Calculated properties

Crystal	Case	Method	Remark	A_iso(¹¹⁵In) [MHz]	Smallest-magnitude principal value of the ¹¹⁵In hyperfine tensor [MHz]	Principal value of A(¹¹⁵In) with the second-largest magnitude [MHz]	Largest-magnitude principal value of the ¹¹⁵In hyperfine tensor [MHz]
non-crystalline In-Ga oxide of metal composition In:Ga = 1:1	In atom (neighbours O at 2.11, 2.12, 2.14, 2.15 and 2.28 Å; nearest metal Ga at 3.15 Å; 4.41 Å from the defect) at an O vacancy (charge +1; the missing O was bonded to 1 In and 2 Ga; nearest metals Ga at 1.9 Å, Ga at 2.0 Å, In at 2.5 Å, In at 2.9 Å and Ga at 3.2 Å)	HSE06 on r2SCAN geometries	not checked against measurements; a learned potential made the glass; it may ionize in a larger cell; this method's Ga and In couplings were 30 to 70% too small in two measured radicals; the isotropic part lacks core polarization; this form is never the stable one in HSE06	125	122	123	132
InGaZnO4 (amorphous, quench rate = 3 K/ps)	In atom (neighbours O at 2.07, 2.10, 2.18, 2.20 and 2.21 Å; nearest metal Zn at 2.98 Å; 4.49 Å from the defect) at an O vacancy (charge +1; the missing O was bonded to 1 In, 1 Ga and 2 Zn; nearest metals Ga at 1.8 Å, Zn at 1.9 Å, In at 2.5 Å, Zn at 2.8 Å and Ga at 3.6 Å)	r2SCAN	not checked against measurements; a learned potential made the glass; it may ionize in a larger cell; this method's Ga and In couplings were 30 to 70% too small in two measured radicals; the isotropic part lacks core polarization; this form is never the stable one in HSE06	167	164	165	173
amorphous In-Ga-Zn oxide (In:Ga:Zn = 4:1:1)	In atom (neighbours O at 2.06, 2.10, 2.10, 2.14 and 2.29 Å; nearest metal Ga at 3.06 Å; 5.05 Å from the defect) at an O vacancy (charge +1; the missing O was bonded to 4 In; nearest metals In at 2.2 Å, In at 2.3 Å, In at 2.5 Å, In at 2.7 Å and Ga at 3.3 Å)	HSE06 on r2SCAN geometries	not checked against measurements; a learned potential made the glass; it may ionize in a larger cell; this method's Ga and In couplings were 30 to 70% too small in two measured radicals; the isotropic part lacks core polarization; this form is never the stable one in HSE06	177	173	173	185
non-crystalline In-Zn oxide of metal composition In:Zn = 1:3	In atom (neighbours O at 2.10, 2.10, 2.12, 2.21 and 2.27 Å; nearest metal Zn at 3.26 Å; 2.6 Å from the defect) at an O vacancy (charge +1; the missing O was bonded to 2 In and 2 Zn; nearest metals In at 1.8 Å, Zn at 2.3 Å, In at 2.6 Å, Zn at 3.2 Å and Zn at 3.3 Å)	HSE06 on r2SCAN geometries	not checked against measurements; a learned potential made the glass; it may ionize in a larger cell; this method's Ga and In couplings were 30 to 70% too small in two measured radicals; the isotropic part lacks core polarization; this form is never the stable one in HSE06	97.0	90.0	91.0	111